Formula & Symmetry & Case & Theory & Result & observed \\
\hline
Pd2La2S5 & P4_2/m, no. 84 & - & r2SCAN+rVV10 & enthalpy of formation -1.61 eV atom⁻¹ & - \\
La4Sr3Ge13 & Cmcm, no. 63 & - & r2SCAN & magnetic moment 0.00 μ_B/atom & - \\
Ti2BaAs2O & P4/mmm, no. 123 & - & r2SCAN & modulus of rigidity 43 GPa; E-modulus 111 GPa & - \\
ZnMg2O3 & P4/mmm, no. 123 & - & HSE06 & magnetic moment 0.00 μ_B/atom & - \\
PdMgEr & P-62m, no. 189 & - & r2SCAN & modulus of rigidity 19 GPa; E-modulus 53 GPa & - \\
AlNiLi2(210) & F-43m, no. 216 & ISPIN = 1 & r2SCAN & surface energy σ 1.14 J m-2 & - \\
Na8Ba4Mg3Zn(PO4)8 & P-1 & - & r2SCAN & modulus of rigidity 49 GPa; E-modulus 123 GPa & - \\
ReMo4NbSi2 & P-4m2, no. 115 & - & r2SCAN & enthalpy of formation -0.34 eV atom⁻¹ & - \\
Zn3N2 & R-3m & - & HSE06 & calculated direct band gap 1.32 eV & Zn3N2 (Ia-3): optical gap = 1.52 eV (film, direct transition assumed, optical absorption) \\
HfTi7N8 & Fm-3m & - & revTPSS & crystal density 6.65 g/cm3; density of states at the Fermi level 0.42 per eV per atom & - \\
Ca4Pb4Mg4W3TeO24 & P1 & - & r2SCAN+rVV10 & modulus of rigidity 74 GPa; E-modulus 189 GPa & - \\
calcium metagermanate perovskite(110) & Pnma, no. 62 & - & r2SCAN & surface energy σ 1.24 J m-2 & - \\